* gas-phase dissociative electron attachment e⁻ + SiMeCl3 → SiMeCl2 + Cl⁻: B2GP-PLYP-D3(BJ)//ωB97X-D3(BJ) (remark: not checked against measurements) thermodynamic threshold energy at 0 K 1.22 eV
* MoCl4 + H2 → MoH2Cl4 (gas phase, oxidative addition): PBE0-D3(BJ) on a saddle from the learned potential OrbMol-v2 (remark: not checked against measurements; DFT didn't confirm this saddle) transition-state electronic energy relative to the separated reactants (triplet path) 252.6 kJ/mol
* hydroxylated (101) surface of α-cristobalite SiO2, 4.9 OH nm⁻², all single silanols, reaction O-SiPh(OMe)2* + H2O → O-SiPh(OH)(OMe)* + MeOH (co-reactant's ligand exchange; following O-H* + SiPh(OMe)3 → O-SiPh(OMe)2* + MeOH; the grafted Si is bonded to one O of the surface), surface cell area 1.63 nm²: r2SCAN+rVV10 interatomic distance of the newly created Si-O bond in the reaction product 1.63 Å, interatomic distance of the newly created H-O bond in the reaction product 0.98 Å
* molybdenum in place of an nickel atom in amorphous Ni50Ta50, unweighted average over sites: r2SCAN (remark: not checked against measurements; a learned potential made the glass; only 2 sites gave a value) substitution energy relative to bulk Mo and bulk Ni 1.10 eV
* free-standing Hf0.5Zr0.5O2 slab (parent phase: polar orthorhombic Pca21, orientation: (100), cation layers: 6), P_s along c, interleaved Hf and Zr atomic layers, double-sided HF adsorption, 2 per side per 26 Å² cell: r2SCAN+rVV10 (remark: not checked against measurements) mean metal–ligand bond distance ⟨d⟩ in metal layer 1 numbered from the positive polar face 2.115 Å, mean metal–ligand bond distance ⟨d⟩ in metal layer 2 numbered from the positive polar face 2.140 Å, mean metal–ligand bond distance ⟨d⟩ in metal layer 3 numbered from the positive polar face 2.140 Å, mean metal–ligand bond distance ⟨d⟩ in metal layer 4 numbered from the positive polar face 2.140 Å, mean metal–ligand bond distance ⟨d⟩ in metal layer 5 numbered from the positive polar face 2.140 Å, mean metal–ligand bond distance ⟨d⟩ in metal layer 6 numbered from the positive polar face 2.113 Å
* polar orthorhombic (Pca21) ZrO2 with N on 3.12% of the anion sites and compensating vacancies on 1.56% of the O sites, (001) film at 0% biaxial strain, Zr32O61N2 cell, single domain, axis 1 the long one and 3 along the polarization as counted from fluorite: r2SCAN+rVV10 (remark: not checked against measurements) elastic stiffness C11 376 GPa, elastic stiffness C22 386 GPa, elastic stiffness C33 388 GPa, elastic stiffness C23 131 GPa, elastic stiffness C13 115 GPa, elastic stiffness C12 149 GPa
* gaseous SnBr2: ωB97M-V//PBE0-D3(BJ) spin multiplicity 2S+1 of the electronic ground state 1
* amorphous Si3N4 with 4.3 NH2 and 4.3 NH per nm², reaction N-H* + TiCl4 → N-TiCl3* + HCl at a full inhibitor layer of acetylacetone (enol) (bound by Hacac + NH2* → C5H7O2* + NH3; 3.4 per nm²), less one molecule per cell,, 1.16 nm² cell, gas at 10 Pa: transition-state theory on HSE06-D3(BJ)//r2SCAN+rVV10 (remark: not checked against measurements; its edge-sharing tetrahedra may be unusually reactive; one patch of a glass that a learned potential made; the slab has a lower form; with estimated vibrations) log10 of the net rate per site in s⁻¹ at 150 °C, ignoring competing reactions -12.3, log10 of the net rate per site in s⁻¹ at 250 °C, ignoring competing reactions -10.2, log10 of the net rate per site in s⁻¹ at 350 °C, ignoring competing reactions -8.7
* antipolar Pbca-Hf0.5Zr0.5O2 with 6.25% of the host cations replaced by lanthanum and 1.56% of the oxygen sites left vacant to compensate, coherent with the (111) plane of the polar phase at 0% biaxial strain, in its own most stable orientation, one SQS supercell (Hf15Zr15La2O63): r2SCAN (remark: not checked against measurements) shortest pseudocubic lattice parameter 5.058 Å, second-longest pseudocubic lattice parameter 5.120 Å, largest pseudocubic lattice parameter 5.284 Å
* Al0.67Sc0.33N (wurtzite), Lu content 16.7% of cation sites, fully relaxed, single Al24Sc16Lu8N48 SQS, single domain: r2SCAN+rVV10 e33 (clamped-ion) -0.43 C/m2, internal-relaxation part of the piezoelectric stress coefficient e33 3.58 C/m2, clamped-ion C33 327 GPa
* Si dangling bond with one Ge, one O and one Si neighbour near the interface of HfO2/SiO2 on (001)-oriented Si0.5Ge0.5 strained to Si, depth 0.6 Å in Si0.5Ge0.5 from interface 1, upper Si0.5Ge0.5(001)/SiO2 interface: HSE06 (remark: one site in one model; this method missed its lab check) one third of the trace of the 29Si hyperfine tensor A, atom with the most spin, charge state 0 -494.7 MHz
* a Si dangling bond (backed by three N) with P in place of the Si near the interface of SiO2 on Si3N4, 6.8 Å into the amorphous Si3N4 from interface 1: HSE06 (remark: one site in one model; shallow levels aren't counted) equilibrium trap charge state with E_F at E_v of a-Si3N4 2 e, stable charge state with the Fermi level at the conduction band minimum of a-Si3N4 -2 e
* an isolated pair of neutral Rb and Ru atoms, lowest electronic state found, relative to the separate atoms: scalar-relativistic ωB97M-V (remark: not checked against measurements) V(r = 2.2 Å) 0.148 eV, V(r = 2.4 Å) -0.404 eV, V(r = 2.6 Å) -0.815 eV
* gas-phase dissociative ionization e⁻ + WO2(NEtMe)2 → WO(NEtMe)2 + O⁺ + 2 e⁻: B2GP-PLYP-D3(BJ)//ωB97X-D3(BJ) (remark: not checked against measurements) thermodynamic threshold energy at 0 K 20.95 eV
* SiHF3 adsorbed on Ru/Si-terminated CsCl-type RuSi(110): rev-vdW-DF2 (remark: this method missed its lab check; a pose with a barely broken bond is lower; some starts fell apart, so it may be short-lived) adsorption energy (negative values indicate binding) -0.20 eV, formation energy (gas-phase references: HF, SiH4, H2) -4.11 eV
* the gas-phase reaction SiF3CH3 → CH3F + SiF2: transition-state theory on ωB97M-V//PBE0-D3(BJ) with Lindemann falloff (remark: this method missed its lab check on main-group rates) log10 k (s⁻¹) at 300 °C in 100 Pa N2 -31.7
* biaxially strained H-covered Si(001)-(2×1), ε = +3.0%, reaction BH3(g) + H* → BH2* + H2(g) (exchange with a surface group; the two bonds swap partners) at a surface Si atom, surface cell area 2.51 nm²: ωB97M-V//r2SCAN+rVV10 with a CCSD(T) cluster correction (remark: not checked against measurements) E_ads before reaction (negative = bound) -0.62 eV, overall reaction energy, from separated reactants to separated products 0.05 eV, pre-desorption reaction energy, from separated reactants to adsorbed products -0.01 eV, desorption energy of the gas-phase product 0.06 eV
* elementary step CH3C(CH2)(CH3)N* + * → CH3C(CH2)CH3* + N* on Mo(110): r2SCAN+rVV10//rev-vdW-DF2 (remark: not checked against measurements) ΔE_rxn (species adsorbed separately) -0.44 eV
* the reaction AlH(CH3)2Br* → Al(CH3)2Br* + H* on Al-terminated γ-TiAl(110): rev-vdW-DF2 (remark: the saddle has no imaginary mode on a rigid slab) transition-state Al–H bond length for the bond being broken 2.05 Å, net charge on the adsorbate at the saddle point (Bader partitioning) -1.72 e, ΔZPE‡ (forward) 0.00 eV
* WSi2 [I4/mmm], C11b, compression ∥ [100], all other σ_ij = 0: RPBE (remark: past the first instability in r2SCAN) σ_true (compression positive) at compressive strain ε = 12% 46.4 GPa, σ_true (compression positive) at compressive strain ε = 13.4% 49.9 GPa, σ_true (compression positive) at compressive strain ε = 13.7% 50.2 GPa, σ_true (compression positive) at compressive strain ε = 14% 50.1 GPa, σ_true (compression positive) at compressive strain ε = 14.5% 48.5 GPa, σ_true (compression positive) at compressive strain ε = 15% 15.9 GPa
* CH3CH(CH3)NCHCHO* + O* → CH3CH(CH3)NCHCO* + OH* on Ni(111): harmonic transition-state theory on optB88-vdW//rev-vdW-DF2 (remark: the same calculation in rev-vdW-DF2 missed its lab check on barriers) log10 of the forward rate constant in s⁻¹ at 200 °C, per site at unit coverages 1.2, log10 of the forward rate constant in s⁻¹ at 300 °C, per site at unit coverages 3.3, log10 of the forward rate constant in s⁻¹ at 400 °C, per site at unit coverages 4.8, common logarithm of the rate constant of the back reaction in s⁻¹ per site, at 300 °C and unit coverages 2.2
* zinc-blende GaAs, H dopant on an As site (HAs), q = +2, H displaced from the lattice site after relaxation: r2SCAN (remark: rough, as an atom is too loosely held to be harmonic) stretching constant k(H–Ga) for the nearest Ga among atoms neighboring H or its starting site 9.1 eV/Å², k_stretch(H–Ga) for the 2nd–4th closest Ga to H among those adjacent to it or to its initial site -0.4 eV/Å²
* Mo(NH2)F* dissociation to MoF* + NH2* on β-Mo2N(001) (Mo/N termination): optB88-vdW//rev-vdW-DF2 (remark: the same calculation in rev-vdW-DF2 missed its lab check) activation barrier relative to the adsorbed reactant 1.06 eV
* gas-phase electron-impact dissociative ionization GeCl3(NCO) + e⁻ → NCO⁺ + GeCl3 + 2e⁻: PBE0-D3(BJ)//ωB97X-D3(BJ) (remark: not checked against measurements) thermodynamic threshold energy at 0 K 15.52 eV